Calculated properties

When a UVC<sub>2</sub>(100) slab (space group Pnma) (t<sub>film</sub> = 11.0 Å) is calculated with PBEsol, the surface energy γ is 3.58 J/m².

We ran PET-MAD-S 1.6 (machine-learned potential) on a ScPdIn<sub>2</sub>(110) slab (space group C2/m) (t<sub>film</sub> = 4.5 Å) and found that its surface energy γ is 1.07 J/m².

We ran HSE06 on the (110) surface of Fe4Ir (space group I4/m) (4.6 Å film) (remark: doubtful: it includes the strain energy of another functional's geometry) and found that its surface energy γ is 2.18 J/m².

We ran SCAN+rVV10 on a SrPt<sub>3</sub>Si<sub>2</sub>(10-10) slab (space group P6<sub>3</sub>/mmc) (t<sub>film</sub> = 3.6 Å) (remark: doubtful: it includes the strain energy of another functional's geometry) and found that its surface energy γ is 1.82 J/m².

We ran MACE-MPA-0 (machine-learned potential) on the (110) surface of LaSO (space group Cmce) (5.4 Å film) and found that its surface energy γ is 0.89 J/m².

When the (101) surface of Ca4AlSn3 (space group I4/mcm) (13.3 Å film) is calculated with PET-OMat-S (machine-learned potential), the surface energy γ is 0.69 J/m².

When a Sc<sub>4</sub>Ir<sub>2</sub>Pt(10-11) slab (space group R-3m) (t<sub>film</sub> = 7.7 Å) is calculated with PBEsol, the surface energy γ is 1.80 J/m².

We ran LDA on a MgScGa(110) slab (space group F-43m) (t<sub>film</sub> = 9.0 Å) (remark: doubtful: it includes the strain energy of another functional's geometry) and found that its surface energy γ is 1.18 J/m².

We ran PET-OMAD-S (machine-learned potential) on the (010) surface of Cu3BiS4 (space group Pmn21) (13.0 Å film) and found that its surface energy γ is 0.31 J/m².

When the (110) surface of LaPdGa4 (space group Cmcm) (8.3 Å film) is calculated with PBEsol, the surface energy γ is 1.19 J/m².

When a Li<sub>2</sub>ZnSi(0001) slab (space group P6<sub>3</sub>/mmc) (t<sub>film</sub> = 8.1 Å) is calculated with PET-MAD-S 1.6 (machine-learned potential), the surface energy γ is 0.42 J/m².

We ran SevenNet-l3i5 (machine-learned potential) on a ScZr<sub>5</sub>N<sub>6</sub>(010) slab (space group C2/m) (t<sub>film</sub> = 4.8 Å) and found that its surface energy γ is 2.54 J/m².

We ran r2SCAN on a MgSnZn<sub>2</sub>O<sub>4</sub>(010) slab (space group Cm) (t<sub>film</sub> = 6.7 Å) and found that its surface energy γ is 0.51 J/m².

When a Fe<sub>2</sub>Co<sub>5</sub>Ni<sub>2</sub>Si(110) slab (space group P4/mmm) (t<sub>film</sub> = 6.9 Å) is calculated with PET-OMat-S (machine-learned potential), the surface energy γ is 2.24 J/m².

When the (110) surface of RuPt2Ni2Al5 (space group P4mm) (6.4 Å film) is calculated with PET-OMat-S (machine-learned potential), the surface energy γ is 1.38 J/m².

When a Ti<sub>4</sub>IrRh(101) slab (space group P4/mmm) (t<sub>film</sub> = 8.7 Å) is calculated with optB88-vdW (remark: doubtful: it includes the strain energy of another functional's geometry), the surface energy γ is 2.64 J/m².

We ran PET-OMat-S (machine-learned potential) on a MnCo<sub>3</sub>(11-20) slab (space group P-6m2) (t<sub>film</sub> = 4.9 Å) and found that its surface energy γ is 2.51 J/m².

We ran r2SCAN on the (11-20) surface of Zr4RuAlC2 (space group P-6m2) (8.1 Å film) and found that its surface energy γ is 1.97 J/m².

We ran r2SCAN on a LaRhSn<sub>2</sub>(100) slab (space group Cmcm) (t<sub>film</sub> = 4.5 Å) and found that its surface energy γ is 0.91 J/m².

We ran PBEsol on a SrNi<sub>2</sub>Ge(11-20) slab (space group R-3m) (t<sub>film</sub> = 8.2 Å) and found that its surface energy γ is 1.30 J/m².

We ran PET-MAD-S 1.6 (machine-learned potential) on a Hf<sub>4</sub>TiN<sub>4</sub>(001) slab (space group I4/m) (t<sub>film</sub> = 6.8 Å) and found that its surface energy γ is 1.76 J/m².

We ran HSE06 on the (100) surface of BaLaNiRuO6 (space group I-4) (5.5 Å film) (remark: doubtful: the run may have ended in a false, metastable or unconverged electronic or spin state) and found that its surface energy γ is 1.13 J/m².

When a TaReSi(10-10) slab (space group P-62m) (t<sub>film</sub> = 5.9 Å) is calculated with HSE06 (remark: doubtful: it includes the strain energy of another functional's geometry), the surface energy γ is 2.90 J/m².

When an Ag<sub>2</sub>CuSn(100) slab (space group Pmmn) (t<sub>film</sub> = 6.9 Å) is calculated with PET-OMat-S (machine-learned potential), the surface energy γ is 0.66 J/m².

We ran PBEsol on a MgCd<sub>4</sub>O<sub>5</sub>(100) slab (space group I-4) (t<sub>film</sub> = 11.8 Å) and found that its surface energy γ is 1.49 J/m².

We ran r2SCAN on a NiCuAl<sub>4</sub>(10-10) slab (space group P-3m1) (t<sub>film</sub> = 9.8 Å) and found that its surface energy γ is 1.21 J/m².

We ran r²SCAN+rVV10 on a Ru<sub>2</sub>Co<sub>3</sub>(100) slab (space group C2/m) (t<sub>film</sub> = 7.2 Å) (remark: doubtful: it includes the strain energy of another functional's geometry) and found that its surface energy γ is 3.03 J/m².

When the (11-20) surface of Y2RhZn6 (space group P-3m1) (11.1 Å film) is calculated with r²SCAN+SOC (remark: doubtful: it includes the strain energy of another functional's geometry), the surface energy γ is 1.31 J/m².

When a NiGe(001) slab (space group P4/nmm) (t<sub>film</sub> = 19.2 Å) is calculated with PBEsol, the surface energy γ is 1.42 J/m².

We ran N12 on the (10-11) surface of Li2CeN2 (space group P-3m1) (5.4 Å film) and found that its surface energy γ is 0.62 J/m².

When a Cd<sub>2</sub>OS(010) slab (space group Cm) (t<sub>film</sub> = 7.7 Å) is calculated with r²SCAN+D3(BJ), the surface energy γ is 0.71 J/m².

We ran r²SCAN+rVV10 on a BaNiGa<sub>3</sub>(100) slab (space group I4mm) (t<sub>film</sub> = 11.0 Å) (remark: doubtful: it includes the strain energy of another functional's geometry) and found that its surface energy γ is 1.01 J/m².